Simulation summary

Compound; Symmetry; Case; Functional; Result
tetragonal NiCuAl2; P4/mmm; -; PBE; "lattice constant a 2.925 Å; lattice constant c 5.913 Å; density 5.782 g/cm³; mean distance to the nearest neighbour 2.524 Å; shortest distance between two atoms 2.505 Å"
Ga5AlAs6; P3m1; Ge substituting for Ga (site 1 of 5), 1 in 15; PBE; "lattice constant a 4.084 Å; lattice constant c 20.03 Å; mean distance from the doped site to its 4 nearest neighbours 2.533 Å; change in volume per atom 0.953 %"
rhombohedral HfTaC2; R-3m; Sc incorporated on the Ta sublattice, dopant: Sc, 14.3%; PBEsol; "lattice constant a 3.198 Å; lattice constant c 15.71 Å; mean distance from the doped site to its 6 nearest neighbours 2.277 Å; change in volume per atom 0.613 %"
trigonal TaWS4; P-3m1; As incorporated on the S sublattice (site 4 of 4), dopant: As, 12.5%; r2SCAN+D3(BJ); "lattice constant a 3.204 Å; lattice constant c 25.29 Å; mean distance from the doped site to its 3 nearest neighbours 2.782 Å; change in volume per atom 0.145 %"